- Ba2Pt2Pd2P3 in I-4m2: r²SCAN+D3(BJ)-ATM heat of formation -0.97 eV atom⁻¹
- ordered Cs0.5K0.5O in No. 15: DFT (LDA) (remark: doubtful: it includes the strain energy of another functional's geometry) heat of formation -1.44 eV atom⁻¹
- VCr2InB4 in No. 47: DFT (LDA) (remark: doubtful: it includes the strain energy of another functional's geometry) heat of formation -0.47 eV atom⁻¹
- V3HgN2 in No. 194: DFT-HSE06 (remark: doubtful: it includes the strain energy of another functional's geometry) heat of formation -0.74 eV atom⁻¹
- IrCuNi2Al4 in No. 166: rSCAN (remark: doubtful: it includes the strain energy of another functional's geometry) heat of formation -0.67 eV atom⁻¹
- ZrCrAl6 in No. 123: DFT-PBEsol heat of formation -0.30 eV atom⁻¹
- LiHg2GaTe4 in I-42m: PET-OMat-S (machine-learned potential) heat of formation -0.40 eV atom⁻¹
- CdNi4Ga3 in No. 166: r²SCAN-L (remark: doubtful: it includes the strain energy of another functional's geometry) heat of formation -0.24 eV atom⁻¹
- Ca2SiTe4 in No. 11: DFT-r2SCAN heat of formation -1.02 eV atom⁻¹
- Ta4WTe10 in No. 160: DFT-r2SCAN (remark: doubtful: it includes the strain energy of another functional's geometry) heat of formation -0.32 eV atom⁻¹
- Sn4PbSiN2 in No. 10: DFT-PBEsol heat of formation 0.36 eV atom⁻¹
- La3TiSb5 in No. 193: PET-OMat-S (machine-learned potential) heat of formation -1.01 eV atom⁻¹
- cubic perovskite PbTiO3: DFT-PBEsol heat of formation -2.40 eV atom⁻¹; vs experiment: PbTiO3 (macedonite, P4mm): formation enthalpy -1198.7 kJ/mol, or -2.4847 eV/atom (298.15 K)
- ScGa2Al2 in I4/mmm: r²SCAN-L heat of formation -0.24 eV atom⁻¹
- NbAlCo2 in No. 38: DFT-PBEsol heat of formation -0.27 eV atom⁻¹
- Ca2CoZnO2S2 in No. 156: optB88-vdW (remark: doubtful: it includes the strain energy of another functional's geometry) heat of formation -2.08 eV atom⁻¹